First-principles data

| formula | case | theory | minimum bond angle θ(Cl–Ga–O) [deg] | max. bond angle Cl-Ga-O [deg] | angle between the Ga–N and Ga–O bonds [deg] |
|---|---|---|---|---|---|
| gaseous GaCl2(dmae) | name: dichloro(2-dimethylaminoethoxo)gallium | ωB97X-D3(BJ) | 116 | 119 | 89 |